Calculated properties

At the r2SCAN level, an O atom (bonded to 2 In and 1 Ga; 3.52 Å from the defect) at an O vacancy holding one H (charge -1; as H on metal; the missing O was bonded to 3 In; nearest metals In at 1.7 Å, In at 1.9 Å, In at 2.4 Å, Ga at 3.4 Å and In at 3.4 Å) in amorphous In-Ga-O with In:Ga = 1:1 (remark: such values missed their lab check; a learned potential made the glass; metals trap two of the electrons, and in HSE06 such forms are almost never as stable as charge +1) shows a nuclear quadrupole coupling constant C_Q of ¹⁷O of 4.43 MHz and an asymmetry parameter η of the electric field gradient tensor of 0.75.